Within r2SCAN+rVV10, AuLa₅Te₄ [I4/m] is found to have a shear modulus of 28 GPa and an elastic modulus (E) of 73 GPa. Li₅Nb₇S₁₄ [C2/c] was studied in r²SCAN, where its shear modulus equals 50 GPa and its elastic modulus (E) equals 122 GPa. Within r2SCAN+rVV10, Ag₁₆Cd₇Ge₈Se₂₄Te₈W [P1] is found to have a shear modulus of 11 GPa and an elastic modulus (E) of 29 GPa. Within r²SCAN, ZrMoSb4 [Cm] is found to have a shear modulus of 65 GPa and an elastic modulus (E) of 159 GPa. CuHgTe₂ [I4̄2d] was studied in r2SCAN+rVV10, where its shear modulus equals 11 GPa and its elastic modulus (E) equals 30 GPa. Within r2SCAN+rVV10, CCaN₂ [R3̄m] is found to have a shear modulus of 16 GPa and an elastic modulus (E) of 45 GPa. AlNb₄Sb₂ [I4/mcm] was studied in r²SCAN, where its shear modulus equals 79 GPa and its elastic modulus (E) equals 196 GPa. Within r²SCAN, NbW₇ [P4/mmm] is found to have a shear modulus of 145 GPa and an elastic modulus (E) of 376 GPa. Cu₅LiPd₂ [Pbam] was studied in r²SCAN, where its shear modulus equals 51 GPa and its elastic modulus (E) equals 135 GPa. Within r2SCAN+rVV10, Ti2MoIr [Fm-3m] is found to have a shear modulus of 95 GPa and an elastic modulus (E) of 249 GPa. Within r²SCAN, half-Heusler CoNbSb is found to have a shear modulus of 58 GPa and an elastic modulus (E) of 156 GPa. Gd3Co4Ge4 [Immm] was studied in r²SCAN, where its shear modulus equals 73 GPa and its elastic modulus (E) equals 177 GPa. BiMoO₄ [P2₁/c] was studied in r2SCAN+rVV10, where its shear modulus equals 45 GPa and its elastic modulus (E) equals 115 GPa. Au3In20TiSe32 [Fmm2] was studied in r2SCAN+rVV10, where its shear modulus equals 14 GPa and its elastic modulus (E) equals 36 GPa. CoGeTi [P6̄2m] was studied in r²SCAN, where its shear modulus equals 85 GPa and its elastic modulus (E) equals 219 GPa. Cl₅GdNa₂ [Pnma] was studied in r²SCAN, where its shear modulus equals 12 GPa and its elastic modulus (E) equals 30 GPa. Within r²SCAN, Zr7Pt3 [P63mc] is found to have a shear modulus of 35 GPa and an elastic modulus (E) of 95 GPa. Within r²SCAN, IrZr₂ [I4/mcm] is found to have a shear modulus of 35 GPa and an elastic modulus (E) of 96 GPa. Within GGA-PBEsol, Pd₄₀Sn₈TaY₇ [I4/mmm] is found to have a shear modulus of 56 GPa and an elastic modulus (E) of 149 GPa. Within r²SCAN, AgIrLa₄ [F4̄3m] is found to have a shear modulus of 6 GPa and an elastic modulus (E) of 17 GPa. CaPt₂Zn₄ [I4/mmm] was studied in r²SCAN, where its shear modulus equals 44 GPa and its elastic modulus (E) equals 117 GPa. Within GGA-PBEsol, Cr₃Si₄ [I4/mmm] is found to have a shear modulus of 163 GPa and an elastic modulus (E) of 391 GPa. BaNbO₆SrZr [F4̄3m] was studied in r2SCAN+rVV10, where its shear modulus equals 94 GPa and its elastic modulus (E) equals 240 GPa. As₂Ba₃O₈ [R3̄m] was studied in r²SCAN, where its shear modulus equals 36 GPa and its elastic modulus (E) equals 94 GPa. Within r²SCAN, AuCs₃ [C2/m] is found to have a shear modulus of 1 GPa and an elastic modulus (E) of 3 GPa. Within r²SCAN, N₄SiTa₃ [Pm3̄m] is found to have a shear modulus of 91 GPa and an elastic modulus (E) of 247 GPa. defect chalcopyrite Al₂CdTe₄ was studied in r2SCAN+rVV10, where its shear modulus equals 18 GPa and its elastic modulus (E) equals 46 GPa. Within r2SCAN+rVV10, In₂Te [P3̄m1] is found to have a shear modulus of 18 GPa and an elastic modulus (E) of 45 GPa. Co₂Fe₂Ge [R3̄m] was studied in r²SCAN, where its shear modulus equals 103 GPa and its elastic modulus (E) equals 263 GPa. Ti7MoCo16Ge8 [Fm-3m] was studied in r²SCAN, where its shear modulus equals 97 GPa and its elastic modulus (E) equals 251 GPa. Within r²SCAN, SmPtGe2 [Immm] is found to have a shear modulus of 63 GPa and an elastic modulus (E) of 161 GPa. Within r2SCAN+U, Cr₈Cu₇MnO₃₂ [P1̄] is found to have a shear modulus of 39 GPa and an elastic modulus (E) of 102 GPa.